Computed values

ZnNiF6 (R-3) by r2SCAN+U => maximum phonon frequency 691 1/cm, maximum ω_LO(Γ) 685 1/cm, average phonon frequency 325 1/cm, Debye temp. (from avg. phonon frequency) 623 K, width of the largest phonon bandgap 123 1/cm, zero-point vibrational energy (ZPVE) 60.4 meV per atom
monoclinic Ba2MgSi2O7 by r2SCAN meta-GGA => maximum phonon frequency 1054 1/cm, maximum ω_LO(Γ) 1054 1/cm, average phonon frequency 417 1/cm, Debye temp. (from avg. phonon frequency) 800 K, width of the largest phonon bandgap 171 1/cm, zero-point vibrational energy (ZPVE) 77.5 meV per atom
gamma-Ti3O5 by r2SCAN+U (remark: has imaginary modes; may be too low, without LO-TO splitting) => maximum phonon frequency 743 1/cm
Ba-Cu-Ga compound BaCu2Ga (R-3m, no. 166) by r2SCAN meta-GGA => maximum phonon frequency 240 1/cm, average phonon frequency 121 1/cm, Debye temp. (from avg. phonon frequency) 232 K, width of the largest phonon bandgap 6 1/cm, zero-point vibrational energy (ZPVE) 22.5 meV per atom, c_v at 298 K 0.288 J/g·K
copper iron indium selenide (CuFe2InSe4) (I-42m, no. 121) by r2SCAN meta-GGA (remark: may be too low, without LO-TO splitting) => maximum phonon frequency 234 1/cm
bismuth indium selenide (Bi3InSe6) (R3m, no. 160) by r2SCAN+rVV10 => maximum phonon frequency 193 1/cm, maximum ω_LO(Γ) 193 1/cm, average phonon frequency 108 1/cm, Debye temp. (from avg. phonon frequency) 207 K, width of the largest phonon bandgap 0 1/cm, zero-point vibrational energy (ZPVE) 20.1 meV per atom
yttrium tin telluride (Y4SnTe4) (C2/m, no. 12) by r2SCAN+rVV10 (remark: may be too low, without LO-TO splitting) => maximum phonon frequency 193 1/cm
ordered Cs2.5Na0.5Bi (P63/mmc, no. 194) by r2SCAN+rVV10 (remark: has imaginary modes; may be too low, without LO-TO splitting) => maximum phonon frequency 237 1/cm
GaSiAsSe (P3m1, no. 156) by r2SCAN+rVV10 => maximum phonon frequency 450 1/cm, average phonon frequency 209 1/cm, Debye temp. (from avg. phonon frequency) 400 K, width of the largest phonon bandgap 75 1/cm, zero-point vibrational energy (ZPVE) 38.8 meV per atom, c_v at 298 K 0.357 J/g·K
titanium nickel antimonide (TiNiSb) (F-43m, no. 216) by r2SCAN meta-GGA => maximum phonon frequency 253 1/cm, average phonon frequency 169 1/cm, Debye temp. (from avg. phonon frequency) 324 K, width of the largest phonon bandgap 0 1/cm, zero-point vibrational energy (ZPVE) 31.4 meV per atom, c_v at 298 K 0.308 J/g·K
sodium gold oxide (NaAuO2) (Cmcm, no. 63) by r2SCAN meta-GGA => maximum phonon frequency 690 1/cm, maximum ω_LO(Γ) 690 1/cm, average phonon frequency 298 1/cm, Debye temp. (from avg. phonon frequency) 571 K, width of the largest phonon bandgap 179 1/cm, zero-point vibrational energy (ZPVE) 55.4 meV per atom
Sm3CuSiS7 (P63, no. 173) by r2SCAN meta-GGA => maximum phonon frequency 571 1/cm, maximum ω_LO(Γ) 570 1/cm, average phonon frequency 220 1/cm, Debye temp. (from avg. phonon frequency) 421 K, width of the largest phonon bandgap 95 1/cm, zero-point vibrational energy (ZPVE) 40.9 meV per atom